With hybrid DFT (HSE06), we obtain for the magnesium-nitrogen pair (Mg_Hf–N_O) in monoclinic hafnia in P21/c, monoclinic (charge +2, spin 1/2, on the O site with 3 Hf at a mean 2.08 Å, about C1 symmetry, nucleus: Hf with 6 O at 2.00 to 2.26 Å and 1 N at 2.61 Å, 2.61 Å from the atom with the most spin) (remark: the isotropic part lacks core polarization) a principal ¹⁷⁷Hf hyperfine value (smallest in size) of -8.22 MHz, a principal ¹⁷⁷Hf hyperfine value (middle in size) of -15.5 MHz and a principal ¹⁷⁷Hf hyperfine value (largest in size) of -16.9 MHz.